Simulation summary

1. NiIrTi<sub>2</sub>Si<sub>2</sub>(100) slab (Pmn2<sub>1</sub>), 7.4 Å slab: PBEsol E<sub>vac</sub> − E<sub>F</sub> 4.57 eV